Compound & Space group & Theory & Remark & Result \\
\hline
Ba2AlO3Br & P4/nmm & GGA-PBEsol & without LO-TO splitting & highest zone-center phonon 689 cm-1 \\
MgRbSbBr6 & P312 & r2SCAN-L & - & volume 36.3 Å³/atom \\